| Compound | Space group | System | Functional | Intrinsic resistivity at 300 K [μΩ cm] |
|---|---|---|---|---|
| V$_3$Zn | P4/mmm, no. 123 | lattice fixed to that of V$_3$Al | DFT-PBEsol | 39.2 |